ScZr5N6 in C2/m; r2SCAN meta-GGA; average DOS within approximately ±0.4 eV of the Fermi level 0.298 states/eV per atom
MgAgZn2 in I4/mmm, Au substituting for Zn, 1 in 16; DFT (PBEsol); average DOS within approximately ±0.4 eV of the Fermi level 0.270 states/eV per atom
WMoS3Se, sheet; DFT (PBEsol) (remark: doubtful); ionization potential (IP) 5.89 eV
V2Al3 in P4/m, (100) surface, 9.0 Å film; r2SCAN meta-GGA; calculated band gap 0.00 eV
rhombohedral CsClF₆ in R-3; DFT (PBEsol) (remark: doubtful); harmonic average of the effective mass of holes over crystal directions 4.039 mₑ
orthorhombic Ba₄PdAg₃ in Pmm2, Pt on the Pd site, on 1 of 4 sublattice sites; r2SCAN+D3(BJ)-ATM; average DOS within approximately ±0.4 eV of the Fermi level 0.669 states/eV per atom
hexagonal YPd₂Al₃ in P6/mmm; r2SCAN+rVV10; average DOS within approximately ±0.4 eV of the Fermi level 0.390 states/eV per atom
monoclinic Zn₂STe in Cm, Se on the Te site (site 2 of 3), on 1 of 9 sublattice sites; r2SCAN meta-GGA; a 7.018 Å; cell parameter along the b axis 4.052 Å; unit-cell edge length c 20.06 Å; average distance from the dopant site to its 4 nearest neighbors 2.440 Å; change in average atomic volume -1.397 %
NbCo2Al3 in P4/mmm, neutral Al vacancy (4-fold site), 24-atom cell, from the pure elements; r2SCAN meta-GGA (remark: doubtful); E_form 3.17 eV
monoclinic Li₂MnTeO₆ in C2; HSE06 hybrid DFT; calculated maximum bandgap in the neighbourhood of the Fermi energy 3.830 eV; calculated occupied-unoccupied gap 3.830 eV; largest atomic spin magnetic moment 2.754 μB
rhombohedral Sc₄Co₂Au in R-3m; DFT (PBEsol); V/N 17.5 Å3/atom
hexagonal KCuSe in P6₃/mmc, Br on the Se site, on 1 of 8 sublattice sites; HSE06 hybrid DFT; calculated occupied-unoccupied gap 0.000 eV